First-principles data

crystal	symmetry	method	result
intermetallic V₆CrCo	#65	r²SCAN	nearest neighbours (V–Cr) 2.48 Å; nearest neighbours (V–V) 2.50 Å; nearest neighbours (V–Co) 2.52 Å
radium magnesium ruthenium hydride RaMg₂RuH₈	#131	r²SCAN	electron density of states mass 0.70 m_e; effective density of conduction states at 300 K 1.5e+19 per cm³; distance to the next conduction band 0.37 eV; hole mass 5.1 m_e; hole density of states mass 11 m_e; effective density of valence states at 300 K 8.7e+20 per cm³
Rb2Gd2TeS3	P3m1	r²SCAN+rVV10	largest spin moment within a sphere 6.98 μB
CuV₂P₃O₁₂	#5	r²SCAN+U	density 3.48 g/cm³
Y2S3	Pnma	r²SCAN	gap slope with pressure -39.0 meV/GPa; computed gap slope with log volume 3.21 eV; computed least direct gap slope with log volume 3.21 eV; hydrostatic bulk modulus 82.1 GPa
intermetallic Mg₆AgGa₂	#12	r²SCAN	shear modulus 13.1 GPa; Young's modulus 36.2 GPa; Poisson ratio 0.38; density 3.71 g/cm³; hydrostatic bulk modulus 50.5 GPa; universal anisotropy index 7.2
intermetallic TiAgIn₂	#123	r²SCAN	reflectance (450 nm) 56 %; reflectance (550 nm) 52 %; reflectance (633 nm) 52 %; reflectance (650 nm) 52 %
PaZrCo2	Amm2	r²SCAN	computed band gap with spin-orbit coupling 0.00 eV
MgZr4Rh	P4/mmm	r²SCAN	reflectance (450 nm) 55 %; reflectance (550 nm) 60 %; reflectance (633 nm) 62 %; reflectance (650 nm) 62 %
Bi2Te3-type diindium tritelluride	-	r²SCAN+rVV10	unscreened plasma energy of free electrons 2.39 eV; least unscreened plasma energy over polarisations 2.07 eV; lowest plasmon 14.83 eV; sunlight absorbed by an opaque piece 57 %; daylight through a 10 nm film 29 %; width of hyperbolic range 0.00 eV
intermetallic Fe₂Pd₅Zn	#55	r²SCAN	states at the Fermi level per eV per atom of its element (Fe 3d) 0.85; states at the Fermi level per eV per atom of its element (Pd 4d) 0.15; states at the Fermi level per eV per atom of its element (Zn 3d) 0.004
intermetallic W₃Pt₁₁	#38	r²SCAN	states at the Fermi level 0.65 per eV per atom
wurtzite-stannite Cu2CdGeS4	Pmn21	r²SCAN	field gradient Vzz (Ge) 0.38 ×10²¹ V/m²; field gradient's asymmetry (Ge) 0.81; quadrupole coupling size (Ge) 1.79 MHz; highest NQR line (Ge) 0.282 MHz
barium lead iodide Ba₅Pb₂I₂	#64	r²SCAN+rVV10	electrons per atom (filled shells, Ba 5p) 6.0; band centre from the valence band top (filled shells, Ba 5p) -14.58 eV; electrons per atom (filled shells, Pb 6s) 1.8; band centre from the valence band top (filled shells, Pb 6s) -7.87 eV; electrons per atom (filled shells, Pb 6p) 4.4; band centre from the valence band top (filled shells, Pb 6p) -1.04 eV
intermetallic ScMg₃	#221	r²SCAN	nearest neighbours (Sc–Mg) 3.19 Å
yttrium aluminum telluride Y₃AlTe	#12	r²SCAN+rVV10	formation energy -0.77 eV per atom